Simulation summary

TiWTc<sub>2</sub> [Fm-3m, cubic] / r²SCAN / magnetic moment per atom 0.00 μB per atom